Simulation summary

crystal & space group & case & theory & result & experiment \\
\hline
MnFe$_2$Al$_3$ intermetallic & P4/mmm & at 12 GPa & r2SCAN & DOS near E$_F$ (about ±0.2 eV) 0.775 states/eV per atom; near-E$_F$ spin polarization -70.16 %; maximum spin magnetic moment on a single atom 2.609 μB & - \\
PdSn intermetallic & Pnma & - & WC & DOS near E$_F$ (about ±0.2 eV) 0.239 states/eV per atom & - \\
HfIrPdIn intermetallic & F$\bar{4}$3m & - & rSCAN & DOS near E$_F$ (about ±0.2 eV) 0.549 states/eV per atom; mean Fermi speed 5.087 10⁵ m/s & - \\
W$_5$TiAl$_2$ intermetallic & P$\bar{4}$m2 & - & r2SCAN+SOC & DOS near E$_F$ (about ±0.2 eV) 0.422 states/eV per atom & - \\
yttrium ruthenium silicide Y$_2$RuSi & Amm2 & - & PBEsol & DOS near E$_F$ (about ±0.2 eV) 0.622 states/eV per atom; mean Fermi speed 3.009 10⁵ m/s; Voigt–Reuss–Hill shear modulus 33.05 GPa; polycrystalline Young's modulus (Hill) 88.48 GPa; ν$_{VRH}$ 0.339; longitudinal acoustic velocity (polycrystalline average) 4.745 km s⁻¹ & - \\
YAuInAl$_4$ intermetallic & P4/mmm & - & HSE06 & DOS near E$_F$ (about ±0.2 eV) 0.256 states/eV per atom & - \\
manganese gallium germanide MnGaGe & P4/nmm & uniaxial strain ε = -2.4% along [100] & PBEsol & DOS near E$_F$ (about ±0.2 eV) 0.569 states/eV per atom; near-E$_F$ spin polarization -50.39 %; maximum spin magnetic moment on a single atom 1.770 μB; uniaxial stress (+ tensile, − compressive) -2.237 GPa & unstrained MnGaGe (Cu2Sb type, P4/nmm): ordered moment 1.66 μB (for Mn, M(I) site) \\
TiCu$_4$Al$_3$ intermetallic & P4/mmm & - & PBEsol & DOS near E$_F$ (about ±0.2 eV) 0.331 states/eV per atom; Voigt–Reuss–Hill shear modulus 61.01 GPa; polycrystalline Young's modulus (Hill) 159.5 GPa; elastic constant C$_{11}$ 256.5 GPa; elastic constant C$_{12}$ 44.95 GPa; elastic constant C$_{13}$ 116.6 GPa & - \\
TaRuAl intermetallic & Cmcm & - & LDA & DOS near E$_F$ (about ±0.2 eV) 0.435 states/eV per atom & - \\
Sc$_3$ZrSn$_2$ intermetallic & P$\bar{4}$m2 & - & vdW-DF3-opt1 & DOS near E$_F$ (about ±0.2 eV) 0.819 states/eV per atom & - \\
Zr$_2$Hf$_2$CoIrSi$_4$ & C222 & - & LDA & DOS near E$_F$ (about ±0.2 eV) 0.747 states/eV per atom; near-E$_F$ spin polarization -2.17 %; maximum spin magnetic moment on a single atom 0.609 μB & - \\
SiGe$_4$C & P3m1 & +2.25% [1$\bar{1}$00] uniaxial strain, lateral dimensions fixed & PBEsol & DOS near E$_F$ (about ±0.2 eV) 0.090 states/eV per atom; energy relative to the unstrained structure 4.405 meV/atom; uniaxial stress (+ tensile, − compressive) 3.309 GPa & - \\
VZnAl$_2$ intermetallic & I$\bar{4}$m2 & - & PBEsol & DOS near E$_F$ (about ±0.2 eV) 0.559 states/eV per atom; mean Fermi speed 3.299 10⁵ m/s; Voigt–Reuss–Hill shear modulus 84.93 GPa; polycrystalline Young's modulus (Hill) 208.2 GPa; elastic constant C$_{11}$ 197.0 GPa; elastic constant C$_{12}$ 125.2 GPa & - \\
platinum antimonide PtSb$_2$ & Fm$\bar{3}$m & - & r2SCAN & DOS near E$_F$ (about ±0.2 eV) 0.316 states/eV per atom; Drude plasma energy ħω_p averaged over directions 4.882 eV; ρ$_{0λ}$ averaged over transport directions 18.45 10⁻¹⁶ Ω m² & - \\
molybdenum silicide Mo$_2$Si & I4/mcm & strained +5.4% in shear between [100] and [001] & HSE06 & DOS near E$_F$ (about ±0.2 eV) 0.597 states/eV per atom; energy relative to the unstrained structure 19.29 meV/atom; shear stress component 8.300 GPa & - \\
Pd$_2$In$_2$Sn intermetallic & P$\bar{3}$m1 & - & LDA (VWN) & DOS near E$_F$ (about ±0.2 eV) 0.287 states/eV per atom & - \\